Compound & Space group & System & Functional & Remark & Result \\
\hline
Ca$_{6}$Mg$_{2}$N & Fm$\bar{3}$m, no. 225 & - & r2SCAN meta-GGA & - & density of states N(E) averaged over approximately E$_{F}$ ± 0.2 eV 0.796 states/eV per atom \\
TiMoGe$_{4}$(110) & F222, no. 22 & 6.4 Å film & GGA-PBEsol & doubtful & density of states N(E) averaged over approximately E$_{F}$ ± 0.2 eV 0.523 states/eV per atom \\
HfZr$_{3}$Sb$_{2}$P$_{2}$(11$\bar{2}$0) & P3m1, no. 156 & 5.7 Å film & r2SCAN meta-GGA & - & density of states N(E) averaged over approximately E$_{F}$ ± 0.2 eV 0.230 states/eV per atom \\
Sr$_{2}$In$_{2}$Al(100) & C2/m, no. 12 & 10.4 Å film & r2SCAN+rVV10 & - & density of states N(E) averaged over approximately E$_{F}$ ± 0.2 eV 0.826 states/eV per atom \\
LaPdSi & P63/mmc & (11-20) surface, 6.3 Å film & HSE12s & - & density of states N(E) averaged over approximately E$_{F}$ ± 0.2 eV 0.745 states/eV per atom \\
TiTaNiAu(110) & P4mm, no. 99 & 9.0 Å film & GGA-PBEsol & - & density of states N(E) averaged over approximately E$_{F}$ ± 0.2 eV 0.834 states/eV per atom \\
TiSe (titanium(II) selenide) & Pnma, no. 62 & (110) surface plane, 6.0 Å film & r2SCAN meta-GGA & - & density of states N(E) averaged over approximately E$_{F}$ ± 0.2 eV 0.687 states/eV per atom \\
Ti$_{3}$TaIn$_{2}$ & P4/mmm, no. 123 & - & GGA-PBEsol & - & density of states N(E) averaged over approximately E$_{F}$ ± 0.2 eV 0.713 states/eV per atom; G$_{VRH}$ 53.91 GPa; modulus of elasticity (Hill average) 140.5 GPa; C$_{11}$ 160.0 GPa; C$_{12}$ 113.8 GPa; C$_{13}$ 94.30 GPa \\